formula	space group	theory	avg. Bader charge (Sr) [e]	avg. Bader charge (Ca) [e]	avg. Bader charge (Zn) [e]
ordered Sr0.5Ca0.5Zn	No. 225	r²SCAN	1.23	1.29	-1.26